YLuS3 [Cmcm], (110) surface, 7.1 Å film by PBEsol -> VBM depth below vacuum 5.4 eV
Al1 O2 Rb1 [I-42d], (110)-oriented surface, 15.8 Å slab by r2SCAN -> VBM depth below vacuum 4.9 eV
Ni1 S6 Ta2 [C2/m], 2D slab, 1 ML by HSE06+D3(BJ) -> VBM depth below vacuum 5.9 eV
H1 O1 Se1 Y1 [P21/m], (010)-oriented surface, 11.8 Å slab by HISS -> VBM depth below vacuum 5.7 eV
Ag5 Br1 F4 [I4/m], (100)-oriented surface, 11.7 Å slab by WC -> VBM depth below vacuum 5.4 eV
stannite-type CuZn2InS4, (100)-oriented surface, 8.1 Å slab by r2SCAN+D3(BJ)-ATM+SOC -> VBM depth below vacuum 5.2 eV
Sb2 Si1 Zn1 [I-42d], (110)-oriented surface, 6.4 Å slab by HSE06 -> VBM depth below vacuum 5.1 eV
Cd1 I4 V1 [C2/m], 2D slab, 2L by HSE12s -> VBM depth below vacuum 6.6 eV